First-principles data

crystal, space group, method, result
TiY3Rb3Se8, R-3m, r2SCAN+rVV10, "electrons per atom (filled shells, Rb 4p) 6.0; band centre from the valence band top (filled shells, Rb 4p) -10.71 eV; electrons per atom (filled shells, Y 4d) 1.8; electrons per atom (filled shells, Ti 3d) 2.5; band centre from the valence band top (filled shells, Ti 3d) -2.29 eV; electrons per atom (filled shells, Se 4p) 4.8"
SnCuRh2, P4/mmm, DFT (r2SCAN), "electrons per atom (filled shells, Rh 4d) 8.6; band centre from the Fermi level (filled shells, Rh 4d) -2.41 eV; electrons per atom (filled shells, Cu 3d) 9.7; band centre from the Fermi level (filled shells, Cu 3d) -2.25 eV; electrons per atom (filled shells, Sn 5s) 1.3; band centre from the Fermi level (filled shells, Sn 5s) -8.71 eV"
Ac2LaTl3Te6, C2/m, r2SCAN+rVV10, "electrons per atom (filled shells, Tl 6s) 1.9; band centre from the valence band top (filled shells, Tl 6s) -4.77 eV; electrons per atom (filled shells, Tl 6p) 1.0; electrons per atom (filled shells, La 5d) 1.8; electrons per atom (filled shells, La 4f) 0.2; band centre from the valence band top (filled shells, La 4f) -1.37 eV"
Sn3Zn2La2, Cmcm, DFT (r2SCAN), "electrons per atom (filled shells, Sn 5s) 1.5; band centre from the Fermi level (filled shells, Sn 5s) -7.60 eV; electrons per atom (filled shells, Sn 5p) 3.1; band centre from the Fermi level (filled shells, Sn 5p) -2.60 eV"
C12H10Br2N2Zn, P-1, r2SCAN+rVV10, "electrons per atom (filled shells, C 2p) 2.8; band centre from the valence band top (filled shells, C 2p) -4.77 eV; electrons per atom (filled shells, Br 4p) 5.7; band centre from the valence band top (filled shells, Br 4p) -0.69 eV"
Au10Mg3Y4, Cmce, DFT (r2SCAN), "electrons per atom (filled shells, Y 4d) 2.3; band centre from the Fermi level (filled shells, Y 4d) -2.94 eV; electrons per atom (filled shells, Au 5d) 9.7; band centre from the Fermi level (filled shells, Au 5d) -4.96 eV"
BaLiBS3, P21/c, DFT (r2SCAN), "electrons per atom (filled shells, Ba 5p) 6.0; band centre from the valence band top (filled shells, Ba 5p) -12.37 eV; electrons per atom (filled shells, B 2p) 2.3; electrons per atom (filled shells, S 3p) 4.9; band centre from the valence band top (filled shells, S 3p) -2.19 eV"
Ta2AgSe2S4, C2/m, r2SCAN+rVV10, "electrons per atom (filled shells, Ag 4d) 9.6; band centre from the Fermi level (filled shells, Ag 4d) -5.03 eV; electrons per atom (filled shells, Ta 5d) 3.7; electrons per atom (filled shells, Se 4p) 4.4; band centre from the Fermi level (filled shells, Se 4p) -3.10 eV; electrons per atom (filled shells, S 3p) 4.5"
lutetium dititanate (Lu2Ti2O7), P21, DFT (r2SCAN), "electrons per atom (filled shells, Lu 5d) 1.1; band centre from the valence band top (filled shells, Lu 5d) -2.80 eV; electrons per atom (filled shells, Lu 4f) 14; band centre from the valence band top (filled shells, Lu 4f) -1.74 eV; electrons per atom (filled shells, Ti 3d) 2.0; band centre from the valence band top (filled shells, Ti 3d) -3.05 eV"
MnLi2P4O12, Pnma, r2SCAN+U, "electrons per atom (filled shells, Mn 3d) 5.1; band centre from the valence band top (filled shells, Mn 3d) -1.73 eV; electrons per atom (filled shells, P 3p) 1.1; band centre from the valence band top (filled shells, P 3p) -6.73 eV; electrons per atom (filled shells, O 2p) 4.9; band centre from the valence band top (filled shells, O 2p) -4.22 eV"
Sn2Ru2YLa, Cm, DFT (r2SCAN), "electrons per atom (filled shells, La 5d) 2.2; band centre from the Fermi level (filled shells, La 5d) -2.25 eV; electrons per atom (filled shells, La 4f) 0.3; band centre from the Fermi level (filled shells, La 4f) -1.36 eV; electrons per atom (filled shells, Y 4d) 1.9; band centre from the Fermi level (filled shells, Y 4d) -2.14 eV"
NbV2B6, P6/mmm, DFT (r2SCAN), "electrons per atom (filled shells, Nb 4d) 4.2; band centre from the Fermi level (filled shells, Nb 4d) -4.94 eV; electrons per atom (filled shells, V 3d) 3.9; band centre from the Fermi level (filled shells, V 3d) -3.19 eV; electrons per atom (filled shells, B 2p) 2.5; band centre from the Fermi level (filled shells, B 2p) -6.24 eV"